Task: estimate the r2SCAN+rVV10 result for trigonal CaCl<sub>6</sub>NaTl in P-31c.
Answer: average volume per atom 26.6 Å³/atom

Task: estimate the r2SCAN result for ScTi2Mo in P4/mmm.
Answer: bare intraband plasma frequency ħω_p 3.62 eV, smallest eigenvalue of the unscreened plasma frequency tensor 3.18 eV, lowest bulk plasmon energy 14.30 eV, fraction of incident sunlight absorbed by an opaque specimen 44 %, VLT (10 nm film) 19 % and bandwidth of hyperbolic dispersion 0.00 eV

Q: What does r2SCAN give for KTlH2Cl4 in I422?
A: The average volume per atom is 24.1 Å³/atom.

Task: estimate the r2SCAN result for WRu5 in Amm2.
Answer: bare intraband plasma frequency ħω_p 6.32 eV, smallest eigenvalue of the unscreened plasma frequency tensor 5.19 eV, lowest bulk plasmon energy 10.98 eV, fraction of incident sunlight absorbed by an opaque specimen 30 %, VLT (10 nm film) 8 % and bandwidth of hyperbolic dispersion 0.00 eV

Q: What does r2SCAN give for monoclinic PtGe (platinum monogermanide) in C2/m?
A: The orbital-resolved DOS at E<sub>F</sub> for Pt 5d (eV⁻¹ per Pt atom) is 0.24, the orbital-resolved DOS at E<sub>F</sub> for Ge 4s (eV⁻¹ per Ge atom) is 0.065 and the orbital-resolved DOS at E<sub>F</sub> for Ge 4p (eV⁻¹ per Ge atom) is 0.27.

Task: estimate the r2SCAN result for tetragonal BaIr<sub>2</sub>Sn<sub>2</sub> in P4/nmm (remark: metallic, and in good metals electrons carry most of the heat).
Answer: bulk-to-shear modulus ratio 2.91, longitudinal speed of sound 3.76 km/s, shear-wave speed c<sub>s</sub> 1.83 km/s, mean sound speed 2.05 km/s, Debye temperature 214 K and minimum lattice thermal conductivity κ<sub>min</sub> 0.51 W/mK

Q: What does r2SCAN give for rhombohedral F<sub>12</sub>Fr<sub>2</sub>LiPd<sub>3</sub> in R-3m?
A: The effective hole mass parallel to the ab plane is 1.1 m_0.

Task: estimate the r2SCAN+U result for monoclinic AuFeO<sub>6</sub>Sr<sub>2</sub> in C2/m.
Answer: distance between the nearest iron and oxygen atoms 1.97 Å, distance between the nearest gold and oxygen atoms 2.01 Å and distance between the nearest strontium and oxygen atoms 2.50 Å